Simulation summary

| formula | symmetry | system | theory | remark | result | measured |
|---|---|---|---|---|---|---|
| amorphous InGaZnO4 with 6.9 OH per nm² | - | C atom (bonded to 3 H and N; one of 6 alike) of intact adsorbed SiH(NMe2)3, coverage 0.86 per nm² | HSE06 ΔSCF on r2SCAN+rVV10 geometries | not checked against measurements; one small patch, and a learned potential made the glass; the surface is metastable, as it has a lower form; at best metastable, as a reacted form is lower | C 1s binding energy shift with respect to C bound to 3 H and one N in gaseous tris(dimethylamino)silane -0.73 eV | - |
| As1 C1 V3 | Cmcm | r2SCAN-relaxed structure, a < c < b | LAK + Boltzmann transport with a constant mean free path | the same calculation in r2SCAN missed its lab check | low-field Hall coefficient R_0 for H ∥ a at T = 295 K -1.67 ×10⁻¹⁰ m³/C; ordinary Hall coefficient R_0 at 295 K in a weak field parallel to b (negative for electron-like carriers) -0.806 ×10⁻¹⁰ m³/C; ordinary weak-field Hall coefficient at 295 K with the field along the c axis (negative for electron-like carriers) -2.28 ×10⁻¹⁰ m³/C; orientationally averaged weak-field ordinary Hall coefficient at 295 K -1.59 ×10⁻¹⁰ m³/C | - |
| Ni at the Σ9 symmetric tilt grain boundary with [1-10] tilt axis and (221) habit plane in fcc Cu | - | substitutional at a Cu site 3.4 Å from the GB plane, one solute per 0.77 nm² | DFT-r2SCAN | this method missed its lab check | segregation energy relative to a substitutional site in bulk Cu (negative = favorable segregation) 0.02 eV | - |
| wurtzite beryllium monoxide | - | O vacancy (V_O), charge +2, atom: Be with 3 O at 1.54 to 1.55 Å, 2.1 Å from the defect | DFT-r2SCAN | - | ground-state Bader charge of Be 1.70 e; change in Be Bader charge relative to the perfect crystal -0.02 e | - |
| CNH* → NH* + C* on Al/Sc-terminated Al₃Sc(111) | - | - | rev-vdW-DF2 | this method missed its lab check | activation energy (E_a) relative to the adsorbed reactant state 0.31 eV | - |
| W_4 cluster on a 1T-PtSe₂ monolayer | - | most stable 3D or vertical isomer | r2SCAN+rVV10 | - | shortest W-W internuclear distance in the cluster 2.25 angstrom; d_min to surface Se 2.42 angstrom; sum of the Bader charges of the cluster atoms 1.49 e; Hirshfeld net spin population N↑ − N↓ of the cluster 0.0 μ_B; cluster–substrate binding energy excluding the relaxation of the detached cluster (positive = bound) 6.35 eV | - |
| gas-phase reaction Ta(vinyl)F4 → TaF4 + vinyl | - | - | CCSD(T)//PBE0-D3(BJ) | not checked against measurements | BDE_298 327.5 kJ/mol | - |
| Ni3Sn | P63/mmc | - | r2SCAN+SOC | not checked against measurements | ρ₀λ product along a (constant mean free path approximation) 19.7 ×10⁻¹⁶ Ω m²; ρλ along the c axis at constant λ 7.70 ×10⁻¹⁶ Ω m²; orientation-averaged ρ₀λ figure of merit in the constant-mean-free-path approximation 13.0 ×10⁻¹⁶ Ω m² | - |
| fluorine-assisted abstraction NH₃* + F* → NH₂* + HF* on Mo(110) precovered with 7.1 F per nm² | - | surface cell area 1.12 nm² | optB88-vdW//rev-vdW-DF2 | the same calculation in rev-vdW-DF2 missed its lab check on clean surfaces' barriers; the layer rearranges into a higher form than its reference, and a lower one may exist; an adsorbed state may be short-lived | reverse activation energy relative to the separately adsorbed products 0.18 eV | - |
| β-Si3N4(0001) with 6.0 NH2 and 6.0 NH per nm² | - | reaction N-Hf(C5H5)(NMe2)2* + NH3 + NH3 → N-Hf(C5H5)(NH2)(NMe2)* + HNMe2 + NH3 (co-reactant's ligand exchange; following N-H* + HfCp(NMe2)3 → N-Hf(C5H5)(NMe2)2* + HNMe2; the grafted Hf is bonded to one NH of the surface), 1.50 nm² cell | ωB97M-V//r2SCAN+rVV10 | not checked against measurements | adsorption energy of both molecules together, before reaction, negative if bound -0.78 eV; ΔE_rxn from the separated reactants to the separated products 0.11 eV; reaction energy from separated reactants to separated products, best site found -0.13 eV; ΔE_rxn from the separated reactants to the adsorbed products, prior to desorption -0.38 eV; combined desorption energy of both gas-phase products 0.49 eV | - |
| layered hexagonal (held flat) Ga0.75Sc0.25N with In on 8.33% of the cation sites | - | stress-free, one quasi-random Ga32Sc12In4N48 cell | DFT-r2SCAN | not checked against measurements | relative energy with respect to the wurtzite phase 270.0 meV per formula unit | - |
| alpha-quartz silicon(IV) oxide | P3₂21 | Sn substitutional on Si next to a P substitutional on Si (Sn_Si–P_Si), charge state +1 | DFT-r2SCAN | such values missed their lab check | initial-state chemical shift of the oxygen 1s binding energy for one atom 0.7 Å from the centre of the defect, referenced to the perfect lattice 2.21 eV; initial-state chemical shift of the oxygen 1s binding energy for one atom 2.2 Å from the centre of the defect, referenced to the perfect lattice 2.36 eV; initial-state chemical shift of the oxygen 1s binding energy for one atom 2.4 Å from the centre of the defect, referenced to the perfect lattice 1.01 eV; initial-state chemical shift of the oxygen 1s binding energy for one atom 2.7 Å from the centre of the defect, referenced to the perfect lattice 2.30 eV; initial-state chemical shift of the oxygen 1s binding energy for one atom 2.8 Å from the centre of the defect, referenced to the perfect lattice 2.31 eV; initial-state chemical shift of the oxygen 1s binding energy for one atom 2.9 Å from the centre of the defect, referenced to the perfect lattice 0.93 eV | - |
| a single Nb adatom on one layer of pseudomorphic Nb on Ta(110) | - | - | r2SCAN+rVV10 | this method missed its lab check on metal adatoms; functionals disagree on its spin; the added element's arrangement is assumed | adatom adsorption energy, E_ads = E(slab+atom) − E(slab) − E(atom) -5.281 eV | - |
| TiN | Fm-3m | (501) surface, unreconstructed, vicinal to (100) | LDA on rescaled PBEsol geometries | not checked against measurements | workfunction 3.29 eV | TiN (Fm-3m): work function 4.5 eV |
| (Zn, Ti)-codoped w-AlN with Zn on 16.7% and Ti on 16.7% of cation sites | - | (0001) film, biaxial strain ε = -3%, one quasi-random cation arrangement in an Al₃₂Zn₈Ti₈N₄₈ cell | r2SCAN+rVV10 | not checked against measurements | stiffened longitudinal acoustic velocity along c 9.85 km s⁻¹ | - |
| gaseous triethylphosphine (PEt3) | - | C atom (bonded to 3 H and C; one of 3 alike), isolated molecular species | r2SCAN on r2SCAN+rVV10 geometries | - | ground-state Bader charge of C 0.10 e; q_Bader(C) with the core hole (hole charge included) -1.08 e | - |